Computed values

Calculations on Ca3PtO6 (R-3, No. 148) with r²SCAN (remark: may be too low, without LO-TO splitting) yield an upper limit of the phonon spectrum of 674 cm⁻¹.

With r²SCAN+rVV10, we obtain for Ba6ZrS8 (Fm-3m) an upper limit of the phonon spectrum of 289 cm⁻¹, an average phonon frequency of 151 cm⁻¹, a Debye temp. (from avg. phonon frequency) of 290 K, a largest phonon band gap of 24 cm⁻¹, a ZPVE of 28.1 meV per atom and a mass-specific isochoric heat capacity at 298 K of 0.303 J/(g K).

With r²SCAN+rVV10, we obtain for Ba2H2Se (P-3m1, No. 164) an upper limit of the phonon spectrum of 913 cm⁻¹, a highest LO phonon frequency at Γ of 913 cm⁻¹, an average phonon frequency of 329 cm⁻¹, a Debye temp. (from avg. phonon frequency) of 631 K, a largest phonon band gap of 368 cm⁻¹ and a ZPVE of 61.2 meV per atom.

Calculations on Cu3MnSe2S2 (Cmm2) with r²SCAN (remark: may be too low, without LO-TO splitting) yield an upper limit of the phonon spectrum of 398 cm⁻¹.